Compound  Symmetry  Case  Method  Remark  Result
orthorhombic Sn2GePb5  Cmm2  -  r2SCAN meta-GGA  -  longest Ge bond length in the first coordination shell 2.793 Å
HfZrTi2Ta4Ge4  Amm2  at 16 GPa  r2SCAN meta-GGA  -  longest Ge bond length in the first coordination shell 2.731 Å; volume change -8.160 %
orthorhombic GeSi5  Imm2  at 2 GPa  r2SCAN meta-GGA  -  longest Ge bond length in the first coordination shell 2.386 Å; volume change -2.028 %
CrB-type YGe  -  -1.6% (001) biaxial strain  r2SCAN meta-GGA  -  longest Ge bond length in the first coordination shell 3.162 Å; strain perpendicular to the (001) plane 1.016 %
monoclinic GeSi3C3Sn  Cm  -0.5% (010) biaxial strain  r2SCAN meta-GGA  -  longest Ge bond length in the first coordination shell 2.429 Å; strain perpendicular to the (010) plane 0.217 %
Si4C3Ge  Pmm2  +2% biaxial strain in the (001) plane  r2SCAN meta-GGA  doubtful: the k-mesh, or the interpolation on it, may be too coarse  longest Ge bond length in the first coordination shell 2.316 Å
monoclinic Pb2Ge3C  Cm  at 2 GPa  r2SCAN meta-GGA  -  longest Ge bond length in the first coordination shell 2.723 Å; volume change -3.036 %
monoclinic ordered GeS0.5Se1.5  Cm  -3.6% (001) biaxial strain  r²SCAN+D3(BJ)  -  longest Ge bond length in the first coordination shell 2.353 Å; strain perpendicular to the (001) plane 1.347 %
orthorhombic Cu2GeTe3 (copper germanium telluride)  Imm2  -2.25% uniaxial deformation along [001]  r2SCAN meta-GGA  -  longest Ge bond length in the first coordination shell 2.706 Å; average strain perpendicular to the loading direction 0.859 %
triclinic ordered Sn0.25Ge0.75O  P1  +2.25% (001) biaxial strain  r²SCAN+rVV10  -  longest Ge bond length in the first coordination shell 1.959 Å; strain perpendicular to the (001) plane -1.476 %
orthorhombic Pd3Cu2Ge  Cmmm  -  r2SCAN meta-GGA  -  longest Ge bond length in the first coordination shell 2.878 Å
VTaGe4  C2/m  at 20 GPa  r2SCAN meta-GGA  -  longest Ge bond length in the first coordination shell 3.334 Å; volume change -9.857 %
SnGe2Si5  Pmm2  -3.6% biaxial strain in the (100) plane  r2SCAN meta-GGA  -  longest Ge bond length in the first coordination shell 2.396 Å; strain perpendicular to the (100) plane 2.249 %
orthorhombic BaCu2GeSe4  I222  +0.75% (001) biaxial strain  r2SCAN meta-GGA  -  longest Ge bond length in the first coordination shell 2.384 Å; strain perpendicular to the (001) plane -0.621 %
orthorhombic GeTe2 (germanium ditelluride)  Fdd2  +3% (001) biaxial strain  r2SCAN meta-GGA  -  longest Ge bond length in the first coordination shell 2.626 Å; strain perpendicular to the (001) plane -2.447 %
orthorhombic TiGeSi2O8  Immm  +1.6% (001) biaxial strain  r2SCAN meta-GGA  -  longest Ge bond length in the first coordination shell 1.944 Å; strain perpendicular to the (001) plane -0.362 %
Sn2HfGeN4  Cm  +3% uniaxial strain along [010]  r2SCAN meta-GGA  -  longest Ge bond length in the first coordination shell 1.910 Å; average strain perpendicular to the loading direction -0.480 %
orthorhombic Ge2Si  Imm2  -1.5% uniaxial deformation along [001]  DFT (PBEsol)  -  longest Ge bond length in the first coordination shell 2.449 Å; average strain perpendicular to the loading direction 0.427 %
SnGeSi6  Pmm2  at 1 GPa  HSE06 hybrid DFT  -  longest Ge bond length in the first coordination shell 2.406 Å; volume change -1.135 %
monoclinic CdGeAsSb  Cc  -1% (100) biaxial strain  DFT (PBEsol)  -  longest Ge bond length in the first coordination shell 2.646 Å; strain perpendicular to the (100) plane 0.716 %
BaSrPt2Ge6  Amm2  -0.5% uniaxial strain along [001]  r2SCAN meta-GGA  -  longest Ge bond length in the first coordination shell 2.736 Å
monoclinic K2GeBr4  C2/m  +1% (001) biaxial strain  r2SCAN meta-GGA  -  longest Ge bond length in the first coordination shell 2.865 Å; strain perpendicular to the (001) plane -0.716 %
SnGe3Si6  Imm2  -3% biaxial strain in the (100) plane  r2SCAN meta-GGA  -  longest Ge bond length in the first coordination shell 2.551 Å; strain perpendicular to the (100) plane 1.859 %
monoclinic SnPbGe3Si3  Pm  +0.8% (001) biaxial strain  DFT (PBEsol)  -  longest Ge bond length in the first coordination shell 2.672 Å; strain perpendicular to the (001) plane -0.549 %